Calculated properties

CdTa2O6 (cadmium metatantalate) in Imm2 / HSE06 / computed E_g (direct) 4.228 eV
B3N2P in I-4m2 / AM05 / computed E_g (direct) 1.433 eV
Fr2K2OCl2 in I4/mmm / PBE0-1/3 / computed E_g (direct) 3.587 eV
ordered Hf0.5Zr0.5S0.75Se1.25 in P3m1, +1.5% isotropic strain within the (0001) plane / HSE06+D3(BJ) / computed E_g (direct) 1.686 eV / ΔE vs. the undeformed cell 5.002 meV/atom / average in-plane normal stress (+ tensile, − compressive) 2.287 GPa